Computed values

compound	system	theory	remark	result
H-doped Σ9 (221)[11̄0] symmetric tilt grain boundary in fcc Rh	interstitial, 2.31 solute atoms/nm²	LAK + Landauer transport	the same calculation in r2SCAN missed its lab check on pure metals' clean boundaries; may not be converged	change in specific resistance relative to the clean grain boundary 0.003 fΩ m²; specific resistance (resistance × area) 0.400 fΩ m²; mean electron reflection probability 47.6 %; Landauer conductance per unit cross-sectional area 1.191 ×10¹⁵ S/m²
Ni at the Σ3 (111)[1-10] symmetric tilt grain boundary in bcc Mo	substituting for Mo, 2.91 solute atoms per nm²	r2SCAN + Landauer transport	this method missed its lab check on pure metals' clean boundaries	change in specific resistance relative to the clean grain boundary 0.022 fΩ m²; specific resistance (resistance × area) 0.806 fΩ m²; mean electron reflection probability 49.4 %; Landauer conductance per unit cross-sectional area 0.6127 ×10¹⁵ S/m²
C interstitial at the asymmetric Σ75 (3 4̄ 0)/(2 1̄1 10) grain boundary in fcc Cu (misorientation 52.2°)	MLFF-screened site, rank 2 out of 70 counting from the most stable, areal solute concentration 1.04 atoms/nm²	r2SCAN + Landauer transport	this method missed its lab check on pure metals' clean boundaries	change in specific resistance relative to the clean grain boundary 0.097 fΩ m²; specific resistance (resistance × area) 0.293 fΩ m²; mean electron reflection probability 25.5 %; Landauer conductance per unit cross-sectional area 0.8701 ×10¹⁵ S/m²
Σ3 (111)[11̄0] symmetric tilt grain boundary of CsCl-structured NiAl with B in interstitial sites	number of solute atoms per unit GB area = 7.04 nm⁻²	PBEsol + Landauer transport	the same calculation in r2SCAN missed its lab check on pure metals' clean boundaries; the solute changed the boundary's structure; may not be converged	change in specific resistance relative to the clean grain boundary 0.445 fΩ m²; specific resistance (resistance × area) 1.12 fΩ m²; mean electron reflection probability 55.0 %; Landauer conductance per unit cross-sectional area 0.4886 ×10¹⁵ S/m²
hcp Ru asymmetric 70° GB (10 6̄ 4̄ 1)/(8 6̄ 2̄ 9̄) with interstitial H	MLFF-screened site, rank 2 out of 112 counting from the most stable, areal solute concentration 0.99 atoms/nm²	PBEsol + Landauer transport	the same calculation in r2SCAN missed its lab check on pure metals' clean boundaries	change in specific resistance relative to the clean grain boundary -0.003 fΩ m²; specific resistance (resistance × area) 0.760 fΩ m²; R̄ (incident from (10 6̄ 4̄ 1) grain) 51.5 %; R̄ (incident from (8 6̄ 2̄ 9̄) grain) 57.4 %; Landauer conductance per unit cross-sectional area 0.7160 ×10¹⁵ S/m²
Al on the Si site at the (011) twin boundary in MnP-type NiSi	number of solute atoms per unit GB area = 1.51 nm⁻²	PBEsol + Landauer transport	the same calculation in r2SCAN missed its lab check on pure metals' clean boundaries; the solute hardly binds there; the solute's site lies off the boundary plane; may not be converged	change in specific resistance relative to the clean grain boundary 0.2 fΩ m²; specific resistance (resistance × area) 1.98 fΩ m²; mean electron reflection probability 53.0 %; Landauer conductance per unit cross-sectional area 0.2676 ×10¹⁵ S/m²
C substituting for Si at the Σ3 (112)[1-10] symmetric tilt grain boundary in fluorite CoSi2	number of solute atoms per unit GB area = 2.89 nm⁻²	PBEsol + Landauer transport	the same calculation in r2SCAN missed its lab check on pure metals' clean boundaries; the solute changed the boundary's structure; may not be converged	change in specific resistance relative to the clean grain boundary 0.96 fΩ m²; specific resistance (resistance × area) 2.56 fΩ m²; mean electron reflection probability 67.7 %; Landauer conductance per unit cross-sectional area 0.2643 ×10¹⁵ S/m²
Al at the Σ3 (111)[1-10] symmetric tilt grain boundary (coherent twin) in fcc Ir	substituting for Ir, 5.21 solute atoms per nm²	PBEsol + spin-orbit coupling + Landauer transport	the same calculation in r2SCAN missed its lab check on pure metals' clean boundaries; may not be converged	change in specific resistance relative to the clean grain boundary 0.587 fΩ m²; specific resistance (resistance × area) 0.724 fΩ m²; mean electron reflection probability 56.8 %; Landauer conductance per unit cross-sectional area 0.7845 ×10¹⁵ S/m²